First-principles data

A sheet of SnSSe was studied in DFT-r2SCAN, where its ionization energy equals 6.64 eV.